## amorphous In-Ga-Zn oxide (In:Ga:Zn = 2:3:1), Ga atom (bonded to 5 O; 2.50 Å from the defect) at interstitial H (charge +1; as a hydroxyl; nearest metals Ga at 2.4 Å, Ga at 2.5 Å, Ga at 2.6 Å, In at 2.8 Å and Zn at 2.8 Å)
r2SCAN results
remark: not checked against measurements; a learned potential made the glass; without the cell's charged background, about 0.2 eV higher per unit of positive charge; with the core hole its sign may differ
initial-state Ga 1s core-level binding energy shift relative to the Ga average in the defect-free film: 0.16 eV
defect-induced initial-state shift in the Ga 1s binding energy of the same atom: 0.04 eV

## amorphous Ga2O3, Ga atom (bonded to 5 O; 3.89 Å from the defect) at an O vacancy (charge 0; the missing O was bonded to 3 Ga; nearest metals Ga at 1.4 Å, Ga at 1.5 Å, Ga at 2.8 Å, Ga at 3.2 Å and Ga at 3.3 Å)
r2SCAN results
remark: not checked against measurements; a learned potential made the glass; with the core hole its sign may differ
initial-state Ga 1s core-level binding energy shift relative to the Ga average in the defect-free film: 0.36 eV
defect-induced initial-state shift in the Ga 1s binding energy of the same atom: 0.26 eV

## a-Ga-Zn-O (cation ratio Ga:Zn = 2:1), Ga atom (bonded to 5 O; 3.78 Å from the defect) at an O vacancy with one H 3.5 Å away (charge -1; as H on metal; the missing O was bonded to 2 Ga and 1 Zn; the metals nearest to the vacant site are Ga at 1.3 Å, Ga at 1.8 Å, Zn at 2.1 Å, Ga at 3.2 Å and Ga at 3.5 Å)
r2SCAN results
remark: not checked against measurements; a learned potential made the glass; metals trap two of the electrons; without the cell's charged background, about 0.2 eV higher per unit of positive charge; with the core hole its sign may differ
initial-state Ga 1s core-level binding energy shift relative to the Ga average in the defect-free film: 0.07 eV
defect-induced initial-state shift in the Ga 1s binding energy of the same atom: -0.10 eV

## amorphous In-Ga oxide (In:Ga = 1:5), Ga atom (bonded to 4 O; 2.55 Å from the defect) at interstitial H (charge +1; as a hydroxyl; nearest metals Ga at 2.4 Å, Ga at 2.5 Å, Ga at 2.6 Å, In at 2.8 Å and Ga at 2.8 Å)
r2SCAN results
remark: not checked against measurements; a learned potential made the glass; without the cell's charged background, about 0.2 eV higher per unit of positive charge; with the core hole its sign may differ
initial-state Ga 1s core-level binding energy shift relative to the Ga average in the defect-free film: 0.45 eV
defect-induced initial-state shift in the Ga 1s binding energy of the same atom: 0.27 eV

## amorphous In-Ga oxide (In:Ga = 2:1), Ga atom (bonded to 5 O; 3.95 Å from the defect) at interstitial H (charge -1; as H on metal; nearest metals Ga at 1.7 Å, In at 1.9 Å, In at 2.9 Å, In at 3.2 Å and Ga at 3.6 Å)
r2SCAN results
remark: not checked against measurements; a learned potential made the glass; usually not the lowest form at this charge; without the cell's charged background, about 0.2 eV higher per unit of positive charge; with the core hole its sign may differ
initial-state Ga 1s core-level binding energy shift relative to the Ga average in the defect-free film: -0.07 eV
defect-induced initial-state shift in the Ga 1s binding energy of the same atom: -0.11 eV

## a-Ga-Zn-O (cation ratio Ga:Zn = 1:1), Ga atom (bonded to 4 O; 2.52 Å from the defect) at interstitial H (charge -1; as H on metal; nearest metals Ga at 1.6 Å, Zn at 2.2 Å, Ga at 2.5 Å, Zn at 2.9 Å and Zn at 3.0 Å)
r2SCAN results
remark: not checked against measurements; a learned potential made the glass; usually not the lowest form at this charge; without the cell's charged background, about 0.2 eV higher per unit of positive charge; with the core hole its sign may differ
initial-state Ga 1s core-level binding energy shift relative to the Ga average in the defect-free film: -0.40 eV
defect-induced initial-state shift in the Ga 1s binding energy of the same atom: 0.04 eV